Simulation summary

Q: What does DFT (r2SCAN) give for CeIrSi3 [I4mm]?
A: The density is 7.84 g/cm³, the energy above competing phases is -59 meV/atom, the cohesive energy is 5.91 eV/atom and the states at Fermi level is 0.33 per eV per atom.

Q: What does Eliashberg theory (on r2SCAN's linear response, with PBEsol's spin-orbit correction) give for CaMg4Sn2 [No. 136]?
A: The Sommerfeld coefficient γ in r2SCAN, with any correction for spin-orbit coupling is 10.48 mJ/(mol K²), the superconducting temperature by anisotropic Eliashberg theory in r2SCAN, with any correction for spin-orbit coupling is 1.6 K, the electron-phonon coupling λ is 0.56, the superconducting temperature by isotropic Eliashberg theory is 1.4 K, the spread of the superconducting gap over the Fermi surface in r2SCAN, with any correction for spin-orbit coupling is 33 % and the London penetration depth without defects in r2SCAN, with any correction for spin-orbit coupling is 87 nm.

Task: estimate the DFT (r2SCAN) result for V4GaGeC2 [No. 187].
Answer: resistivity at 300 K 21 μΩ cm

Q: What does DFT (r2SCAN) give for a (012) slab of Ca3In2O6 [No. 26] (remark: may be polar)?
A: The surface energy is 1.6 J/m².

Q: What does DFT (r2SCAN) give for Sr2Cu3O4Cl2 [No. 139]?
A: The shear modulus is 32 GPa and the Young's modulus is 83 GPa.

Q: What does DFT (r2SCAN) give for a (100) slab of AgMg2GaS4 [No. 31]?
A: The surface energy is 0.6 J/m².

Q: What does r2SCANh give for cubic SrTiO3 [No. 221]?
A: The net magnetic moment is 0.0 μB per atom.

Q: What does DFT (r2SCAN) give for MgAuIn [F-43m]?
A: The bulk modulus is 74 GPa.

Task: estimate the r2SCAN+rVV10 result for Pt2S3 [No. 166].
Answer: formation energy -0.4 eV per atom

Task: estimate the DFT (r2SCAN) result for SrNi2F6 [P-31m] (remark: the magnetic order is undecided).
Answer: net magnetic moment 0.4 μB per atom

Q: What does r2SCAN+U give for GdTiTaO6 [No. 149]?
A: The formation energy is -3.5 eV per atom.

Q: What does DFT (r2SCAN) give for a (312) slab of Pd5GeSb [No. 123]?
A: The surface energy is 1.3 J/m².